Within HSE06, an arsenic interstitial defect in diamond (C) (q = +2, spin S = 1/2) (remark: from a small supercell, whose images affect the defect strongly) is found to have a distance between As and its nearest C neighbour of 1.74 Å, a k_stretch(As–C) for the nearest C of 33.3 eV/Å², an As–C distance to the 2nd nearest C atom of 1.75 Å, an As–C stretching force constant for the 2nd nearest C atom of 31.3 eV/Å², an As–C distance (3rd nearest C atom) of 1.76 Å and a spring constant for stretching between arsenic and the 3rd closest carbon atom of 28.7 eV/Å².
Within HSE06, As on Si's site in 3C-SiC [F-43m] (charge +1) is found to have an As–C distance to the 4 nearest C neighbors of 1.92 Å and a force constant k of the As–C stretch (4 nearest C atoms) of 11.6 eV/Å².